DFT results

B3LYP-D4/C-PCM run on the aqueous cleavage of the Ti-O bond of Ti(OH)2F-OTi(OH)3 (a cluster model of TiO2) by acid hydrolysis with H3O⁺, 3 further explicit waters, etchant at 1 mol/L, hydrolysis (remark: this method missed its lab check; the metal has fewer neighbors than in many solids, so may react far more easily than its film; the metal may hold too few waters; ωB97M-V's barriers on metals are below measured ones; forms with a further bridge, which can be much lower, were left out) finished: increase in Gibbs energy at 25 °C across the pair of points setting the barrier in ωB97M-V = 38.0 kJ mol⁻¹
B3LYP-D4/C-PCM run on reaction Ge(GeH₃)(OH)₂-GeH₃ + H2O (Ge-Ge cleavage, aqueous, Ge cluster model), no further explicit waters, etchant at 1 mol/L, direct path with no adduct (remark: this method missed its lab check; ωB97M-V's barriers for Ge and SiGe are far above those from measured etch rates) finished: increase in Gibbs energy at 25 °C across the pair of points setting the barrier in ωB97M-V = 176.4 kJ mol⁻¹
B3LYP-D4/C-PCM run on breaking of the Si-O bond in a cluster model of SiO₂, SiF₃-OSi(OH)₃, on reaction with HF₂⁻ in the aqueous phase, 2 further explicit waters, etchant at 1 mol/L, associative path (remark: this method missed its lab check) finished: increase in Gibbs energy at 25 °C across the pair of points setting the barrier in ωB97M-V = 32.9 kJ mol⁻¹
B3LYP-D4/C-PCM run on HF/H₃O⁺ cleavage of the Si-O bond in Si(CF₃)(OH)₂-OSiH₃, a cluster model of a low-k film or silane monolayer, in aqueous solution, 3 further explicit waters, etchant at 1 mol/L, its parts already together, associative path (remark: this method missed its lab check) finished: increase in Gibbs energy at 25 °C across the pair of points setting the barrier in ωB97M-V = 45.1 kJ mol⁻¹
B3LYP-D4/C-PCM run on hydrolysis of the Si-Si bond in Si(SiH₃)(OH)₂-SiH₃ (a cluster model of silicon) in aqueous solution, 4 further explicit waters, in pure water, direct path with no adduct (remark: this method missed its lab check) finished: increase in Gibbs energy at 25 °C across the pair of points setting the barrier in ωB97M-V = 99.1 kJ mol⁻¹
B3LYP-D4/C-PCM run on SiH₂(OH)-SiH₃ + ClO⁻ reaction in water (Si–Si bond oxidation, silicon cluster model), 3 further explicit waters, etchant at 1 mol/L, one-step oxidation (remark: this method missed its lab check; only the oxidant's O transfer was searched, and its Cl transfer may be much faster) finished: increase in Gibbs energy at 25 °C across the pair of points setting the barrier in ωB97M-V = 46.6 kJ mol⁻¹
B3LYP-D4/C-PCM run on Si-O bond breaking by aqueous HF/HCl etchant in the Si(CH₃)(OH)₂-OSi(OH)₃ cluster model of low-k carbon-doped oxide, 3 further explicit waters, etchant at 1 mol/L, its parts already together, associative path (remark: this method missed its lab check) finished: increase in Gibbs energy at 25 °C across the pair of points setting the barrier in ωB97M-V = 38.7 kJ mol⁻¹
B3LYP-D4/C-PCM run on aqueous cleavage of the Ti-N bond of Ti(OH)3-NHTi(OH)3 (a cluster model of the oxidised surface of a nitride of Ti) by oxalic acid, 3 further explicit waters, etchant at 1 mol/L, a path on which the metal first binds the new group (remark: this method missed its lab check; the metal has fewer neighbors than in many solids, so may react far more easily than its film; the metal may hold too few waters; ωB97M-V's barriers on metals are below measured ones; forms with a further bridge, which can be much lower, were left out) finished: increase in Gibbs energy at 25 °C across the pair of points setting the barrier in ωB97M-V = 19.3 kJ mol⁻¹
B3LYP-D4/C-PCM run on the aqueous cleavage of the In-N bond of InF2(H2O)-NHIn(OH)2(H2O) (a cluster model of InN) by HCl, 3 further explicit waters, etchant at 1 mol/L, its parts already together, a path on which the metal first binds the new group (remark: this method missed its lab check; the metal has fewer neighbors than in many solids, so may react far more easily than its film; the metal may hold too few waters; ωB97M-V's barriers on metals are below measured ones; forms with a further bridge, which can be much lower, were left out) finished: increase in Gibbs energy at 25 °C across the pair of points setting the barrier in ωB97M-V = 73.1 kJ mol⁻¹
B3LYP-D4/C-PCM run on HCl-assisted oxidation by H₂O₂ in water of the Ge-Si bond in a GeH₂(OH)-SiH₃ cluster representing SiGe, 3 further explicit waters, etchant at 1 mol/L, its parts already together, multistep oxidation (remark: this method missed its lab check; ωB97M-V's barriers for Ge and SiGe are far above those from measured etch rates) finished: increase in Gibbs energy at 25 °C across the pair of points setting the barrier in ωB97M-V = 71.3 kJ mol⁻¹
B3LYP-D4/C-PCM run on Si–H hydrolysis of SiH₃-H (aqueous, H₃PO₄-assisted), 3 further explicit waters, etchant at 1 mol/L, direct path with no adduct (remark: this method missed its lab check) finished: increase in Gibbs energy at 25 °C across the pair of points setting the barrier in ωB97M-V = 131.0 kJ mol⁻¹
B3LYP-D4/C-PCM run on breaking of the Si-Sn bond in a cluster model of SiGeSn, SiH₂(OH)-SnH₃, on reaction with HF₂⁻ in the aqueous phase, 3 further explicit waters, etchant at 1 mol/L, associative path (remark: this method missed its lab check; rough, as its top isn't a saddle) finished: increase in Gibbs energy at 25 °C across the pair of points setting the barrier in ωB97M-V = 61.7 kJ mol⁻¹